Simulation summary

SiF3-NHSiH3 (solvent: water), reactant, before attack at the bond written as a dash by B3LYP-D4/C-PCM → Si–N_LG distance (LG: leaving group) 1.665 Å
diamond (carbon), substitutional Mn dopant, defect charge -1, carrier-phonon scattering not included by PBEsol (partly with r2SCAN force constants) + T-matrix and Boltzmann transport (remark: the same calculation in r2SCAN missed its lab check on dopants that give free carriers; from a small supercell, whose images affect the defect strongly) → lattice contribution to the thermal conductivity at room temperature with 1 × 10¹⁷ defects per cm³ 2290 W/mK, lattice thermal conductivity at room temperature for a defect concentration of 1 × 10¹⁸ cm⁻³ 2140 W/mK, lattice heat conductivity for 1 × 10¹⁹ defects per cubic centimeter at room temperature 1530 W/mK, κ_ph (T = 300 K, N_def = 1 × 10²⁰ cm⁻³) 610 W/mK
gaseous FeF(CO)3, name: tricarbonylfluoroiron by binary-encounter-Bethe (BEB) theory on Hartree-Fock orbitals with an ωB97M-V threshold (remark: not checked against measurements; Hartree-Fock's electronic state may differ from DFT's; a ground state's spin is unsure) → total ionization cross section at an incident electron energy of 70 eV 10.3 Å², total ionization cross section at an incident electron energy of 100 eV 10.9 Å², total ionization cross section at an incident electron energy of 200 eV 9.92 Å², total ionization cross section at an incident electron energy of 500 eV 6.54 Å², total ionization cross section at an incident electron energy of 1000 eV 4.17 Å²
cubic yttrium sesquioxide (space group Ia-3), Pd at the Y position, 8a site, 6-fold coordinated by O, average neighbour distance 2.28 Å, at the chemical potentials giving the lowest formation energy, μ_Pd = -0.11 eV and μ_Y = -8.04 eV referenced to the elements by r2SCAN with HSE06 band edges (remark: not checked against measurements) → defect formation enthalpy with the Fermi energy at midgap 1.43 eV
low-density a-InGaZnO4 (ρ = 5.53 g/cm³), O atom (neighbours Ga at 1.88 Å (which has 4 O), Zn at 1.89 Å (3 O), Zn at 2.07 Å (5 O); 2.48 Å from the defect) with the most spin in its sphere at interstitial H (charge 0; as H on metal; nearest metals Zn at 1.7 Å, Zn at 1.8 Å, Ga at 3.1 Å, Zn at 3.4 Å and Ga at 3.6 Å) by r2SCAN (remark: a learned potential made the glass; the structure isn't a minimum in HSE06; this form is never the stable one in HSE06) → ¹⁷O isotropic hyperfine coupling constant -40.0 MHz, smallest-magnitude principal value of the ¹⁷O hyperfine tensor 4.0 MHz, ¹⁷O hyperfine coupling A_yy (intermediate-magnitude principal value) 5.0 MHz, ¹⁷O hyperfine coupling A_zz (largest-magnitude principal value) -128 MHz
bare W(110) versus amorphous Si3N4 with 4.3 NH2 and 4.3 NH per nm², initial uptake of tetrakis(dimethylamido)hafnium after the inhibitor p-toluidine (100 Pa; a layer with a one-molecule gap in each cell wherever it stays), precursor at 10 Pa by transition-state theory on optB88-vdW//r2SCAN+rVV10 (no better than guessing on published processes) (remark: r2SCAN+rVV10 missed its lab check on sticking probabilities; first steps on ideal surfaces, not a film's selectivity; one patch of a glass that a learned potential made; the slab has a lower form; this approach missed its lab check on selectivity; uptake on W(110) may be too low) → lg of the substrate-to-substrate uptake rate ratio, W(110) divided by Si3N4, T = 150 °C -4.0, lg of the substrate-to-substrate uptake rate ratio, W(110) divided by Si3N4, T = 250 °C -3.6, lg of the substrate-to-substrate uptake rate ratio, W(110) divided by Si3N4, T = 350 °C -3.0
free-standing (101) slab of polar orthorhombic (Pca21) Hf0.5Zr0.5O2 with 8 cation layers, [001] polar axis, layer-by-layer Hf/Zr ordering, biaxial strain ε = +3%, adsorbate-free by r2SCAN+rVV10 (remark: not checked against measurements; it may have no barrier to the lower form; only metastable) → effective co-ordination number of cation layer 1, counting inwards from the face with positive bound polarisation charge 4.8, effective co-ordination number of cation layer 2, counting inwards from the face with positive bound polarisation charge 6.3, effective co-ordination number of cation layer 3, counting inwards from the face with positive bound polarisation charge 6.4, effective co-ordination number of cation layer 4, counting inwards from the face with positive bound polarisation charge 6.2, effective co-ordination number of cation layer 5, counting inwards from the face with positive bound polarisation charge 6.5, effective co-ordination number of cation layer 6, counting inwards from the face with positive bound polarisation charge 6.6
gaseous SnCl3(NC4H8)⁻, doublet, anion of: trichloro(pyrrolidino)tin by ωB97X-D3(BJ) → minimum Sn–Cl distance between central atom and ligand 2.430 Å, max. central atom-ligand distance d(Sn-Cl) 2.509 Å, Sn–N separation 2.040 Å, minimum bond angle θ(Cl–Sn–Cl) 104 degrees, largest Cl–Sn–Cl bond angle 148 degrees, smallest Cl–Sn–N bond angle 96 degrees
one magnesium atom on a suspended hexagonal BN single layer with one boron monovacancy by RPBE on r2SCAN+rVV10 geometries (remark: the same calculation in r2SCAN+rVV10 missed its lab check) → E_ads at the most favorable site, referenced to the isolated atom, positive for binding 5.56 eV, transition-state energy relative to the isolated atom, for passage through the sheet -4.28 eV, energy at the most stable site relative to an adatom on the pristine sheet -5.61 eV, transition-state energy for passing through the sheet, relative to an adatom on the pristine sheet -4.34 eV
RuO4 (g) + 4 HCOOH (g) = Ru (s) + 4 CO2 (g) + 4 H2O (g) by optB88-vdW//rev-vdW-DF2 (remark: this method missed its lab check, putting depositions too far uphill) → reaction energy (electronic) -6.23 eV, Gibbs reaction energy at 200 °C, all gases at 1 bar each -8.12 eV, Gibbs reaction energy at 300 °C, all gases at 1 bar each -8.50 eV, Gibbs reaction energy at 400 °C, all gases at 1 bar each -8.89 eV
TaC (tantalum(IV) carbide) (space group Fm-3m), (110) surface, stepped cleavage, slab 15.8 Å thick, in-plane lattice vectors of 4.46 and 6.31 Å, top carbon atom by r2SCAN (remark: may depend on the slab's thickness; r2SCAN probably overstates the clean faces' magnetism) → q_Bader -1.75 e, shortest C-Ta interatomic distance 2.208 Å
Cr + Sn system (two neutral atoms in free space), lowest electronic state identified by scalar-relativistic r2SCAN → ε_HOMO(R = 0.7 Å) -4.65 eV, ε_HOMO(R = 0.8 Å) -4.92 eV, ε_HOMO(R = 0.9 Å) -5.04 eV, ε_HOMO(R = 1 Å) -4.46 eV, ε_HOMO(R = 1.1 Å) -4.28 eV, ε_HOMO(R = 1.2 Å) -4.50 eV
CoSi2 (cobalt disilicide), (331) surface, fluorite structure, unreconstructed, vicinal to (111), terraces terminated by a complete Si-Co-Si trilayer, second most stable edge termination in PBEsol at mid-range chemical potentials, lowest-coordinated atom 4-fold Si, Si excess of 1 per period relative to bulk plus terraces by LDA on rescaled PBEsol geometries (remark: not checked against measurements) → surface energy γ (chemical potentials midway between the pure elements' limits) 2.40 J/m^2
4H-carborundum, defect pair of a vacant Si site and Cl at the C position, 4H polytype, charge +2, spin 3/2, on the hexagonal site of Si and the quasi-cubic site of C, about Cs symmetry, nucleus: C with 4 Si at 1.88 to 1.89 Å, 2.91 Å from the atom with the most spin, mean of 4 alike by DD-PBE0 on HSE06 geometries (remark: a state with opposed spins is lower; the ground state is unsure) → isotropic ¹³C hyperfine coupling constant 5.87 MHz, ¹³C anisotropic hyperfine parameter b (A∥ = a + 2b) 1.71 MHz, N↑ − N↓ in the atom's Voronoi cell 0.046 electrons
surface of dried amorphous SiO2, with exposed Si atoms under strain and 1.4 free OH per square nanometre, Br atom (in Br3Hf; bonded to Hf, and to Si of the surface) of reacted HfBr4 (split into Br3Hf (on O and Si) and Br (on Si)), coverage = 0.69/nm2 by PBEsol ΔSCF on r2SCAN+rVV10 geometries (remark: not checked against measurements; one small patch, and a learned potential made the glass; the surface is metastable, as it has a lower form; other products may be lower) → Br 3d5/2 CLS vs. Hf-bonded Br in gas-phase HfBr4 -0.33 eV
Si(111) with a monolayer of H (one on each outermost Si atom), etch step (*Si)2Si(OH)2 + H2O(g) → (*Si)Si(OH)3 + *SiH (H2O breaking the Si-Si back bond; once the site has reacted with 1 H2O), 1.15 nm² slab model by transition-state theory on rev-vdW-DF2//r2SCAN+rVV10 (remark: r2SCAN+rVV10 missed its lab check on barriers) → log₁₀[r(1 Torr, 25 °C)/s⁻¹] for reaction from the gas phase (r per free site) -13.7, log₁₀[r(1 Torr, 250 °C)/s⁻¹] for reaction from the gas phase (r per free site) -7.3, log₁₀[r(1 Torr, 600 °C)/s⁻¹] for reaction from the gas phase (r per free site) -3.8, common logarithm of the rate coefficient in s⁻¹ for crossing the barrier from the adsorbed state at 25 °C -10.2, common logarithm of the rate coefficient in s⁻¹ for crossing the barrier from the adsorbed state at 250 °C -1.0, common logarithm of the rate coefficient in s⁻¹ for crossing the barrier from the adsorbed state at 600 °C 3.8
dissociation of adsorbed SiC into C* and Si* on Mo(321) by optB88-vdW//rev-vdW-DF2 (remark: not checked against measurements) → ΔE_r (each adsorbed species calculated separately) 0.00 eV
atomic N adsorbed on chlorinated monoclinic HfO2(-111), with 2.3 terminal Cl and 6.9 bridging Cl per nm², coverage 0.76 per nm², reacted: NCl (with Cl from the surface, on Hf) by rev-vdW-DF2//r2SCAN+rVV10 (remark: not checked against measurements; other products may be lower) → reactive chemisorption energy, gas-phase reference (negative = exothermic) -2.12 eV
HF/RhSi(011) (MnP-type, Si-terminated, axes b < a < c) by RPBE//rev-vdW-DF2 (remark: the same calculation in rev-vdW-DF2 missed its lab check on binding energies) → harmonic Gibbs free energy of adsorption at 10 Pa and 200 °C 0.81 eV, harmonic Gibbs free energy of adsorption at 10 Pa and 300 °C 1.00 eV, harmonic Gibbs free energy of adsorption at 10 Pa and 400 °C 1.18 eV
gaseous CF3SO3H, name: trifluoromethanesulfonic acid by ωB97M-V without VV10//ωB97X-D3(BJ) → permanent dipole moment 2.76 D
the reaction Ir(hfac)(CO)2* → Ir(CF3C(O)CC(CF3)O)(CO)2* + H* on Ir(111), hfac: hexafluoroacetylacetonate by r2SCAN+rVV10//rev-vdW-DF2 (remark: this method puts whole depositions too far uphill) → ΔE_r (each adsorbed species calculated separately) -0.16 eV
gas-phase reaction C6H5NH2 + SiF(OSiH3)3 → HF + Si(OSiH3)3(NHC6H5), second reactant: a molecular model of a fluoride; surface modeled: silica by transition-state theory with Eckart tunneling on PBE0-D3(BJ)//ωB97X-D3(BJ) (remark: not checked against measurements) → log10 k at 100 °C (high-pressure limit, k in cm³ molecule⁻¹ s⁻¹) -30.7, log10 k at 200 °C (high-pressure limit, k in cm³ molecule⁻¹ s⁻¹) -27.9, log10 k at 300 °C (high-pressure limit, k in cm³ molecule⁻¹ s⁻¹) -26.0, log10 k at 400 °C (high-pressure limit, k in cm³ molecule⁻¹ s⁻¹) -24.6
gaseous OsOCl2, name: dichlorooxoosmium by B2GP-PLYP-D3(BJ)//ωB97X-D3(BJ) → triplet energy relative to the singlet (without ZPE) 0.36 eV
a 5-atom Zn cluster on bare α-Al2O3(0001), unreacted with the surface by r2SCAN+rVV10 (remark: this method missed its lab check; the flat form isn't level) → energy of the heaped or upright form less the flat-lying form 0.06 eV